Simulation summary

With r²SCAN+rVV10//rev-vdW-DF2, we obtain for the reaction CCCH2CHC(O)O* + O* → CCCH2CC(O)O* + OH* on the Ir(100) surface (remark: not checked against measurements) a Δ_rE for separately adsorbed species of -0.25 eV. Calculations on the reaction O-InMe2* + H2O2 → O-InMe(OMe)* + H2O (oxidant's insertion; following O-H* + InMe3 → O-InMe2* + CH4; the grafted In is bonded to one O and one OH of the surface) on hydroxylated cubic bixbyite In2O3(111) with 3.4 bridging OH groups per nm² (periodic surface cell, 1.78 nm²) with rev-vdW-DF2//r²SCAN+rVV10 (remark: not checked against measurements; other bonds change too) yield a reaction energy after desorption of the gaseous product, relative to the separated reactants of -2.71 eV, a reaction energy ΔE, separated reactants → adsorbed products (before desorption) of -3.52 eV and an energy cost of desorbing the gaseous product from the surface of 0.81 eV. With rev-vdW-DF2, we obtain for H transfer to the surface (N(CH3)2* → CH3NCH2* + H*) on the Si-terminated Mo3Si(110) slab with a preadsorbed C layer of 8.9 atoms nm⁻² (cell cross-section 1.35 nm^2) (remark: not checked against measurements; the surface itself rearranges; may include a further rebuilding of the surface) a Δ_rE for separately adsorbed species of 0.52 eV. With RPBE//rev-vdW-DF2, we obtain for the dissociation of adsorbed Al(N(CH3)2)2Cl into adsorbed Al(N(CH3)2)Cl and N(CH3)2 on Al-terminated NiAl(100) (remark: this method puts whole depositions too far uphill) a Δ_rE for separately adsorbed species of -0.17 eV. With r²SCAN on r²SCAN+rVV10 geometries, we obtain for the reaction Zn-O + H2S → Zn-SH + H-O of one molecule with one Zn-O bond in non-crystalline InGaZnO4 (one representative 2.01 Å bond forming angles of 107°, 118° and 127° at O, with 4 O ligands on the attacked Zn and 2 Zn and 2 In on the leaving O) (remark: the same calculation in r2SCAN+rVV10 missed its lab check on reaction energies; a learned potential made the glass; other bonds change too; the search is unsure in glasses with a metal; the molecule falls apart with no barrier) a ΔE_r with respect to the isolated gas molecule and the empty glass host (exothermic if < 0) of 2.34 eV. Calculations on the ligand transfer F* + TiCl4 → Cl* + TiFCl3, which hands Cl to a top Ga atom (originally bonded to 3 F and 2 O; already with 2 Cl in place of as many F) on surface-fluorinated β-Ga2O3(010), 11.6 F nm⁻² (1.37 nm^2 surface supercell) with ωB97M-V//r²SCAN+rVV10 (remark: not checked against measurements; the ligand ends on another atom; the surface is metastable, as it has a lower form) yield a ΔE_r from isolated reactants to desorbed products of -0.62 eV. With r²SCAN+rVV10//rev-vdW-DF2, we obtain for SiClCH3(ads) → CH3(ads) + SiCl(ads) on NiSi(010) (Ni–Si termination, axis order b < a < c) (remark: not checked against measurements) a Δ_rE for separately adsorbed species of -0.24 eV. With optB88-vdW//rev-vdW-DF2, we obtain for the reaction H2O* + O* → 2 OH* on Rh(211) precovered with 7.5 O per nm² (cell cross-section 1.07 nm^2) (remark: not checked against measurements) a Δ_rE for separately adsorbed species of -0.71 eV.